Task: estimate the rev-vdW-DF2 result for the band of the antisymmetric Mo-C stretch of C bonded to three Mo and O (mixed with the skeletal bend at C bonded to three Mo and O; one mode per cell) at the reacting site after the step CoCp(CO)2 → Co(C5H5)(CO)* + CO* on bare Mo(110) surface (cell covering 1.1 square nanometres) (remark: such values missed their lab check in r2SCAN+rVV10; the product may have lower forms).
Answer: wave number (harmonic) 316 cm-1